DFT results

formula & symmetry & case & theory & result & observed \\
\hline
Y4C4Te & P-1 & (011) surface & r2SCAN+rVV10 & surface energy 0.88 J/m2 & - \\
Mo2ReAsTe3 & P-1 & (010) surface, slab: large & RPBE & E$_{ad}$ of H using RPBE -0.23 eV; E$_{ad}$ of Cl using RPBE -0.69 eV; hydrogen adsorption energy minus chlorine adsorption energy calculated with the RPBE functional 0.45 eV & - \\
monoclinic CsBa$_{2}$TcO$_{6}$ & P2$_{1}$/c, no. 14 & - & r2SCAN & density 5.77 g/cc; energy above the convex hull of competing phases 47 meV/atom; cohesive energy (E$_{coh}$) 5.04 eV/atom & - \\
tetragonal Fe$_{2}$GaB$_{2}$ & I4$_{1}$/amd, no. 141 & - & r2SCAN & mean atomic volume 9.1 Å3/atom & - \\
(1 0 1) monoclinic Cu$_{2}$HgGeSe$_{2}$S$_{2}$ surface & C2, no. 5 & - & r2SCAN & surface energy 0.41 J/m2 & - \\
hexagonal Ba$_{4}$Nb$_{2}$O$_{9}$ & P6$_{3}$/m, no. 176 & - & r2SCAN & compression modulus 81 GPa & - \\
orthorhombic La$_{10}$Cu$_{7}$O$_{22}$ & Cmmm, no. 65 & - & r2SCAN+U+rVV10 & shear modulus G 66 GPa; Young's modulus of elasticity 171 GPa & - \\
KTaMoO6 & P2 & - & HSE06 & net magnetization 0.00 μB/atom & - \\
orthorhombic Be$_{3}$ZnGa$_{4}$As$_{4}$Te$_{4}$ & P222$_{1}$, no. 17 & - & r2SCAN+rVV10 & formation enthalpy -0.42 eV/atom & - \\
RhBi2 & P21/c & - & r2SCAN+rVV10 & density 11.78 g/cc; energy above the convex hull of competing phases -49 meV/atom; cohesive energy (E$_{coh}$) 3.84 eV/atom; density of states at the Fermi level 0.16 per eV per atom & density = 11.86 g/cm³ (arsenopyrite, 298 K) \\
hexagonal SrAs$_{2}$O$_{6}$ & P6$_{3}$/mcm, no. 193 & - & HSE06 & net magnetization 0.00 μB/atom & - \\
tetragonal CaBi$_{2}$O$_{4}$ & P4$_{2}$/mbc, no. 135 & - & a learned potential, on a structure that the potential relaxed and DFT didn't & MLIP-relaxed volume (no DFT relaxation) 19.05 Å3/atom; energy of formation ΔE$_{f}$ from a machine-learned interatomic potential at the geometry optimized with that potential rather than DFT -1.783 eV/atom; ML-potential decomposition energy (negative if stable, structure relaxed by the potential and not by DFT) 51 meV/atom & - \\